Calculated properties

Formula & Space group & Theory & AgInSn–AuInSn mixing energy (F-43m endmembers as reference) [meV per atom] \\
\hline
AgAu3In4Sn4 & P-43m & DFT (PBEsol) & 1.495 \\